a regular Al-O bond near the interface of amorphous Al2O3 on amorphous In3GaZn2O8, 0.0 Å into the amorphous Al2O3 from interface 1, total charge 0, reaction: among the atoms of Al-O + HF, a step that breaks Zn-O, Zn-O, O-H, O-Al and Al-O and forms Ga-O, Zn-O, Zn-O, Zn-O, O-H and Al-O by RPBE (remark: one path at one site in one model; a more direct path may be much lower; may include a change elsewhere in the stack; not checked against measurements) -> ETS relative to neutral site + HF(g) 1.03 eV
host Zn-O bond close to the interface of an amorphous HfO2 film on amorphous InGaZnO4, 0.4 Å into the amorphous HfO2 from interface 1, total charge 0, reaction: among the atoms of Zn-O + HF, a step that breaks Ga-O, Ga-O, Zn-O, Zn-O, O-H, Hf-O and Hf-O and forms Zn-O, O-H and Hf-O by RPBE (remark: one path at one site in one model; a more direct path may be much lower; more than one step, with one saddle converged; not checked against measurements) -> ETS relative to neutral site + HF(g) 1.48 eV
an O vacancy near the interface of HfO2/SiO2 on Si(001), 0.7 Å into the amorphous SiO2 from interface 1, the upper (001) face of Si against SiO2, total charge 0, reaction: Si-Si + HF → Si-F + H-Si by HSE (remark: one path at one site in one model; an end point may not be fully relaxed; not checked against measurements) -> ETS relative to neutral site + HF(g) 1.08 eV, energy of the reaction-path end point relative to the neutral site and HF at infinite separation -1.75 eV
a regular In-O bond near the interface of amorphous HfO2 on amorphous In3GaZn2O8, 2.3 Å into the amorphous In3GaZn2O8 from interface 1, total charge 0, reaction: among the atoms of In-O + HF, a step that breaks O-H and forms O-H by r²SCAN (remark: one path at one site in one model; a more direct path may be much lower; not checked against measurements) -> ETS relative to neutral site + HF(g) 1.08 eV